Ir7Sc4Ge6 [Im-3m] | r²SCAN-L | density of states N(E) averaged over approximately E_F ± 0.4 eV 0.394 states/eV per atom
Pd4Hf3Ge2Si2 [C2/m] | OFR2 | density of states N(E) averaged over approximately E_F ± 0.4 eV 0.322 states/eV per atom
Hf2Si [I4/mcm], In substituting for Si, 1 in 8 | r2SCAN meta-GGA | density of states N(E) averaged over approximately E_F ± 0.4 eV 0.468 states/eV per atom
AlCuCr [P4/nmm] | r²SCAN+SOC | density of states N(E) averaged over approximately E_F ± 0.4 eV 0.412 states/eV per atom
InMnTiS3 [Cmcm], neutral Mn-on-Ti antisite, 36-atom cell | r2SCAN meta-GGA (remark: not the ground state; doubtful) | density of states N(E) averaged over approximately E_F ± 0.4 eV 0.325 states/eV per atom | spin polarization near E_F -44.47 % | net spin magnetic moment per cell 29.77 μB | highest spin magnetic moment among all atomic sites 4.423 μB
Mo3Sc15N16F2 [C2], pair in the middle configuration | HSE06 hybrid DFT | density of states N(E) averaged over approximately E_F ± 0.4 eV 0.206 states/eV per atom
SnIn2AgAu2 [P-4m2], Pd-on-Sn substitution, substitution level 1/4 | DFT (PBEsol) | density of states N(E) averaged over approximately E_F ± 0.4 eV 0.375 states/eV per atom
MgLaPtGe2 [I-4m2], Co substituting for Pt, 1 in 5 | r²SCAN+rVV10 | density of states N(E) averaged over approximately E_F ± 0.4 eV 0.319 states/eV per atom
Mo4NbTaP6 [P-6m2], neutral Mo-on-Nb antisite defect, simulation box of 48 atoms | SOGGA | density of states N(E) averaged over approximately E_F ± 0.4 eV 0.435 states/eV per atom
Ga2Ba5Sb [Fmmm] | DFT-LDA | density of states N(E) averaged over approximately E_F ± 0.4 eV 0.881 states/eV per atom
rock-salt indium monoarsenide | mBEEF (remark: doubtful) | density of states N(E) averaged over approximately E_F ± 0.4 eV 0.540 states/eV per atom
Sn2Ag [I4/mmm] | DFT (PBEsol) | density of states N(E) averaged over approximately E_F ± 0.4 eV 0.391 states/eV per atom
CoV5 [Cmmm], neutral vanadium vacancy (next to 4 Co and 4 V), simulation box of 36 atoms | DFT (PBEsol) | density of states N(E) averaged over approximately E_F ± 0.4 eV 1.161 states/eV per atom
Co5Rh3Ir2 [P3m1], Fe-on-Co substitution (site 3 of 5), 20% Fe doping | DFT-LDA | density of states N(E) averaged over approximately E_F ± 0.4 eV 1.403 states/eV per atom | spin polarization near E_F 2.62 % | net spin magnetic moment per cell 7.76 μB | highest spin magnetic moment among all atomic sites 2.046 μB
HfZr4TiN6 [Pm] | r²SCAN+SOC | density of states N(E) averaged over approximately E_F ± 0.4 eV 0.342 states/eV per atom
GaV2C [P6_3/mmc], Ir-on-Ga substitution, substitution level 1/8 | HSE06 hybrid DFT | density of states N(E) averaged over approximately E_F ± 0.4 eV 0.373 states/eV per atom
zirconium triselenide [P2_1/m], Si-on-Se substitution (site 2 of 3), substitution level 1/24 | rVV10 | density of states N(E) averaged over approximately E_F ± 0.4 eV 0.137 states/eV per atom
CuScMg2 [P4mm], Zn-on-Mg substitution (4-fold site), 25% Zn doping | rSCAN | density of states N(E) averaged over approximately E_F ± 0.4 eV 0.543 states/eV per atom
CuUP2 [I4/mmm], As-on-P substitution (4-fold site), 12.5% As doping | HSEsol | density of states N(E) averaged over approximately E_F ± 0.4 eV 0.319 states/eV per atom | spin polarization near E_F 44.28 % | net spin magnetic moment per cell 8.536 μB | highest spin magnetic moment among all atomic sites 1.928 μB
AgCu9 [P4/m], neutral Cu vacancy (next to 12 Cu), 30-atom cell | r2SCAN meta-GGA | density of states N(E) averaged over approximately E_F ± 0.4 eV 0.281 states/eV per atom
H-phase AlTi2C, Mn-on-Al substitution, 12.5% Mn doping | HISS | density of states N(E) averaged over approximately E_F ± 0.4 eV 0.276 states/eV per atom | spin polarization near E_F 1.57 % | net spin magnetic moment per cell 4.616 μB | highest spin magnetic moment among all atomic sites 4.576 μB
Nb3V2CN4 [P3m1], neutral Nb-on-V antisite (next to 3 C and 3 N), 40-atom cell | DFT (PBEsol) | density of states N(E) averaged over approximately E_F ± 0.4 eV 0.375 states/eV per atom
Ba2Tb2Co4O11 [Pmmm] | DFT (PBEsol) | density of states N(E) averaged over approximately E_F ± 0.4 eV 1.284 states/eV per atom | spin polarization near E_F -78.71 % | highest spin magnetic moment among all atomic sites 5.989 μB
ZrRhSn [P-62c], Pb substituting for Sn, 1 in 12 | DFT (PBEsol) | density of states N(E) averaged over approximately E_F ± 0.4 eV 0.416 states/eV per atom
Yb4As3 [I-43d], neutral Xe interstitial, 28-atom cell | DFT (PBEsol) | density of states N(E) averaged over approximately E_F ± 0.4 eV 0.362 states/eV per atom
Rh2O3(II)-type Fe2O3 [Pbcn] | DFT (PBEsol) | density of states N(E) averaged over approximately E_F ± 0.4 eV 0.777 states/eV per atom | spin polarization near E_F -82.89 % | highest spin magnetic moment among all atomic sites 0.887 μB; vs experiment: Fe2O3 (α, corundum, R-3c): ordered moment = 5 μB (for Fe)
NiAs-type titanium monosulphide, Ru-on-Ti substitution, substitution level 1/18 | GFN1-xTB (tight binding) | density of states N(E) averaged over approximately E_F ± 0.4 eV 3.146 states/eV per atom
D019 InTi3, Zr-on-Ti substitution, substitution level 1/18 | HSE06 hybrid DFT | density of states N(E) averaged over approximately E_F ± 0.4 eV 0.672 states/eV per atom
delta-Al3Pd2 | rev-vdW-DF2 | density of states N(E) averaged over approximately E_F ± 0.4 eV 0.237 states/eV per atom
InTl5Au6Ba2 [Pm] | DFT (PBEsol) | density of states N(E) averaged over approximately E_F ± 0.4 eV 0.394 states/eV per atom | frequency of the highest optical mode at Γ in the computed cell 138.2 cm⁻¹ | mixing energy relative to BaAu3In3 and BaAu3Tl3 in the Pmmn structure 1.484 meV/atom
fluorite-type In2Pt, Ga-on-In substitution, 3.85% Ga doping | N12 | density of states N(E) averaged over approximately E_F ± 0.4 eV 0.382 states/eV per atom
Sn3Rh9Y3Si2 [P-62m], neutral Sn-on-Si antisite defect, simulation box of 34 atoms | HSE06 hybrid DFT | density of states N(E) averaged over approximately E_F ± 0.4 eV 0.197 states/eV per atom